When rhombohedral Al3As7Ga2Sb2 [R3m] is calculated with SCAN+rVV10, the density of electronic states g(E) within roughly 0.4 eV on either side of the Fermi level is 0.317 states/eV per atom. We ran HISS on Mo and found that its density of electronic states g(E) within roughly 0.4 eV on either side of the Fermi level is 0.418 states/eV per atom.